We ran DFT-LDA on CsTlBr3 (Fm-3m) (same cell size and shape as CsTlCl3) (remark: doubtful) and found that its N(E) within ~0.4 eV of E_F is 0.171 states/eV per atom.
When Ta4Co6RhCu (Cm) (at 4.5 GPa) is calculated with DFT (PBE), the N(E) within ~0.4 eV of E_F is 1.254 states/eV per atom, the DOS spin polarization near E_F is -7.59 % and the highest spin moment of any atom is 0.841 μB.
We ran DFT (PBEsol) on Sr2PdAu3Ge4 (C222) and found that its N(E) within ~0.4 eV of E_F is 0.393 states/eV per atom.
When RuIr2TaO8 (Cmm2) is calculated with DFT (PBEsol), the N(E) within ~0.4 eV of E_F is 0.426 states/eV per atom, the DOS spin polarization near E_F is -1.18 % and the highest spin moment of any atom is 0.197 μB.